Calculated properties

Task: estimate the DFT-PBEsol result for the band of the O-H stretch of weakly hydrogen-bonded OH bonded to Si (the higher in wavenumber of 2 such; 2 modes per cell) at the reacting site before the step O-SiMe3* + MoO2Cl2 → O-MoO2Cl* + SiMe3Cl (earlier: SiMe3(NMe2) binds at O-H and loses NMe2 as HNMe2) on low-cristobalite SiO2(101) (single-silanol coverage: 4.9 nm⁻²) (1.6 nm² cell).
Answer: mean length of the stretching bonds 0.980 Å